First-principles data

Calculations on monoclinic (C3H5ON2)(NO3) (space group No. 9) with r2SCAN+rVV10 yield a shear modulus of 10.7 GPa, an E of 27.5 GPa, a Poisson's ratio σ of 0.29, a mass density of 1.82 g cm⁻³, a bulk modulus B of 18.8 GPa and a universal anisotropic index of 2.5.
With r2SCAN shifted to the HSE06 gap, we obtain for cubic Mg3CdS4 (space group No. 215) a RI (long-wavelength limit) of 2.04, a high-frequency dielectric constant ε_∞ of 4.17, a refractive index at a wavelength of 589 nm of 2.11, a V_d of 21, a direct absorption edge (α = 1 μm⁻¹) of 3.79 eV and a theoretical onset–gap separation (E_onset − E_gap) of 0.01 eV.
Calculations on orthorhombic Ti5Sn2Sb (space group No. 55) with DFT (r2SCAN) yield a ΔE_f of -0.37 eV atom⁻¹.
Calculations on trigonal Pd2GaAl2 (space group No. 164) with DFT (r2SCAN) yield an average volume per atom of 16.0 Å³ per atom.